First-principles data

| Crystal | System | Functional | Remark | Electronic free energy relative to AbC AcB stacking with 3×10¹³ electrons per cm² [meV per unit cell] |
|---|---|---|---|---|
| anti-aligned HfSe2 bilayer with a lateral offset midway between those of AbC AcB and AbC BaC stacking | stacking order: bottom → top, anions: uppercase, doping: symmetric dual gate, carrier temperature: 300 K, geometry: fixed | r2SCAN+rVV10 | not checked against measurements | 12.67 |
| anti-aligned PtS2 bilayer with a lateral offset midway between those of AbC AcB and AbC BaC stacking | stacking order: bottom → top, anions: uppercase, doping: symmetric dual gate, carrier temperature: 300 K, geometry: fixed | rev-vdW-DF2 | not checked against measurements | 24.41 |